When the La2Cu2O5 (100) surface (C2/m, #12) (6.1 Å thick film) is calculated with GGA-PBEsol, the electronic density of states near the Fermi level (within about 0.2 eV) is 0.280 states/eV per atom.
We ran HSE on L21 HfNi2Al and found that its electronic density of states near the Fermi level (within about 0.2 eV) is 0.526 states/eV per atom and its Fermi-surface average of v_F is 4.933 10⁵ m/s.
When Hf5C4N (Immm, #71) is calculated with r2SCAN+SOC, the electronic density of states near the Fermi level (within about 0.2 eV) is 0.134 states/eV per atom.
We ran r²SCAN on the (10-10) surface of ScRhAs (P-62m) (22.7 Å film) and found that its electronic density of states near the Fermi level (within about 0.2 eV) is 0.659 states/eV per atom.
We ran PBEsol+SOC on the MnFe (10-10) surface (P-3m1, #164) (4.2 Å thick film) (remark: doubtful) and found that its electronic density of states near the Fermi level (within about 0.2 eV) is 1.262 states/eV per atom, its largest on-site spin moment is 2.060 Bohr magnetons and its largest magnitude of the atomic orbital moment μ_L is 0.056 Bohr magnetons.
When Ca2Ni2Ga3 (C2/m, #12) is calculated with GAM, the electronic density of states near the Fermi level (within about 0.2 eV) is 0.469 states/eV per atom.
When a thin film exposing the (10-10) face of Nb2RuAl3 (film thickness ~13 Å, plane indexed on the ordered lattice) is calculated with HISS+SOC, the electronic density of states near the Fermi level (within about 0.2 eV) is 0.451 states/eV per atom.
When Y3Ag2Si4 (C2/m) is calculated with HSE, the electronic density of states near the Fermi level (within about 0.2 eV) is 0.267 states/eV per atom.